DFT results

* a-InZnO (In:Zn = 2:1), In atom (bonded to 5 O; 3.97 Å from the defect) at interstitial H (charge +1; as a hydroxyl; nearest metals In at 2.5 Å, In at 2.6 Å, Zn at 2.7 Å, In at 2.8 Å and Zn at 2.9 Å): HSE06 on r2SCAN geometries (remark: such values missed their lab check, which had only other elements; a learned potential made the glass) ¹¹⁵In quadrupolar coupling constant C_Q 168 MHz
* an interstitial O2 molecule in amorphous Ga-Zn oxide (Ga:Zn = 5:1), charge -1, as a superoxide ion, with O bonded to Ga at 2.12 Å, Ga at 2.26 Å, and O bonded to Ga at 2.18 Å: r2SCAN (remark: a learned potential made the glass) d(O–O) 1.319 Å, highest defect-mode frequency in the harmonic, fixed-host approximation 1177 cm⁻¹, average partial charge of that oxygen from Bader analysis -0.38 e
* a-InGaO (In:Ga = 3:1), In atom (with a share of the trapped electrons; neighbours O at 2.07, 2.10, 2.11 and 2.54 Å; nearest metal Ga at 2.67 Å; 1.87 Å from the defect) at an O vacancy holding one H (charge -1; as H on metal; the missing O was bonded to 3 In and 1 Ga; nearest metals Ga at 1.7 Å, In at 1.9 Å, In at 2.4 Å, In at 2.5 Å and In at 3.6 Å): HSE06 on r2SCAN geometries (remark: such values missed their lab check, which had only other elements; a learned potential made the glass; it may ionize in a larger cell; metals trap two of the electrons, and in HSE06 such forms are almost never as stable as charge +1) ¹¹⁵In quadrupolar coupling constant C_Q 298 MHz, EFG asymmetry parameter η 0.56
* amorphous In2O3, O atom (bonded to 4 In; 3.41 Å from the defect) at an O vacancy (charge +2; the missing O was bonded to 4 In; nearest metals In at 2.3 Å, In at 2.5 Å, In at 2.5 Å, In at 2.7 Å and In at 3.7 Å): r2SCAN (remark: such values missed their lab check; a learned potential made the glass) ¹⁷O quadrupolar coupling constant C_Q 1.93 MHz, EFG asymmetry parameter η 0.44
* (101) surface of α-cristobalite SiO2 with 4.9 Q³ silanols/nm², band of the umbrella of CH3 bonded to Si (3 modes per cell) at the reacting site after the step O-H* + SiMe3(NMe2) → O-SiMe3* + HNMe2, 1.6 nm² per periodic cell: rev-vdW-DF2 (remark: not checked against measurements; the product may have lower forms) IR intensity per cell from the dynamic dipole normal to the surface 16 km/mol
* Al on Si's site with added H near the interface of nitrided SiO2 on 4H-SiC(11-20), depth 2.1 Å in 4H-SiC, interface 1: HISS (remark: one site in one model; one charge is only metastable; its depth differs with its charge; the same calculation in HSE06 missed its lab check) 0/-2 CTL referenced to the 4H-SiC VBM 3.98 eV
* ferroelectric LiNbO3 in R3c, Ir on Nb's site: r2SCAN Q_Bader(Ir), q = -2 1.64 e
* the product complex of the gas-phase ligand exchange ReCl5 + SiH2I2 → ReCl4I + SiH2ClI, triplet: r2SCAN-D4//ωB97X-D3(BJ) (remark: not checked against measurements; strong spin-orbit coupling is left out) ΔH_298 with respect to the isolated reactants -36.1 kJ mol⁻¹
* amorphous GeSe, reaction Ge-Se + H2 → Ge-H + H-Se of one molecule with one Ge-Se bond, at one 2.38 Å bond picked as typical, with the attacked Ge bonded to 2 Se and 2 Ge, and the leaving Se to 2 Ge at an angle of 105° to the bond: PBE0-D3(BJ) on r2SCAN+rVV10 geometries (remark: not checked against measurements; a learned potential made the glass) ΔE(free molecule + empty glass → pre-reaction complex) 0.53 eV
* zirconium silicate in I4_1/amd, no. 141, (V_O–F_O) defect complex, charge 0, spin 1/2, about Cs symmetry, nucleus: Zr with 7 O at 2.10 to 2.29 Å, 3.01 Å from the atom with the most spin: DD-PBE0 on HSE06 geometries (remark: this charge is never the stable one) local spin population from Voronoi analysis 0.080 electrons
* bare (0001) surface of β-Si3N4, band of the rock of CH3 bonded to C (mixed with the rock of CH3 bonded to N; rock of CH2 bonded to C and N; the highest in wavenumber of 3 such; 2 modes per cell) at the reacting site after the step Hf(NEtMe)4 → Hf(NEtMe)3* + NEtMe*, 1.5 nm² per periodic cell: rev-vdW-DF2 (remark: such values missed their lab check in r2SCAN+rVV10; the product may have lower forms) intensity-weighted mean harmonic frequency 1184 cm⁻¹
* hydroxylated m-HfO2(-111) with 2.3 terminal and 2.3 bridging OH per nm², reaction O-H* + O-SiH(NMe2)2* → (O)2SiH(NMe2)* + HNMe2 (later ligand exchange; following O-H* + SiH(NMe2)3 → O-SiH(NMe2)2* + HNMe2; the grafted Si is bonded to one O of the surface), A_cell = 1.31 nm²: transition-state theory on rev-vdW-DF2//r2SCAN+rVV10 (remark: r2SCAN+rVV10 missed its lab check on barriers; a higher saddle may lie on the way; other bonds change too) decimal log of the per-second rate constant for surmounting the reaction barrier at 100 °C 2.5, decimal log of the per-second rate constant for surmounting the reaction barrier at 200 °C 4.8, decimal log of the per-second rate constant for surmounting the reaction barrier at 300 °C 6.4, decimal log of the per-second rate constant for surmounting the reaction barrier at 400 °C 7.5
* 4H-silicon carbide in P6_3mc, no. 186, (Sc_Si–B_Si) defect complex, 4H polytype, charge -1, spin 1/2, on the hexagonal site of Si and the quasi-cubic site of Si, about Cs symmetry, nucleus: Si with 4 C at 1.87 to 1.89 Å, 4.53 Å from the atom with the most spin, mean of 2 alike: PBEsol on HSE06 geometries (remark: the isotropic part lacks core polarization) isotropic part of the ²⁹Si hyperfine tensor -8.08 MHz, anisotropic part b of the silicon-29 hyperfine interaction (where A∥ = a + 2b) -2.04 MHz
* hexagonal lanthana in P-3m1, no. 164, (H_i–Al_La) defect complex, charge -1, Cs symmetry, local vibrational mode: the highest of 7: PBEsol at r2SCAN's lattice harmonic frequency calculated in the 70-atom host supercell with one k-point 1012 cm⁻¹
* Si0.5Ge0.5(100)-(2×1):H (one H per dimer atom), etch step (*Ge)2(*SiH)Ge• + SF4(g) → (*Ge)2(*SiH)GeF + SF3(g) (the dangling bond taking F from SF4), A_cell = 1.22 nm²: rev-vdW-DF2//r2SCAN+rVV10 (remark: not checked against measurements; a structure isn't fully relaxed; one random arrangement of the alloy) ΔE_rxn with reactants and products at infinite separation -0.79 eV, desorption energy of the gas-phase product 0.50 eV
* a Ge dangling bond (backed by three Ge) with Sb in place of the Ge near the interface of GeO2 on Ge(001), 1.4 Å into the Ge from interface 2: TASK (remark: one site in one model; an unsure charge correction; the same calculation in HSE06 missed its lab check) 0/-2 trap level above the germanium valence band edge 0.72 eV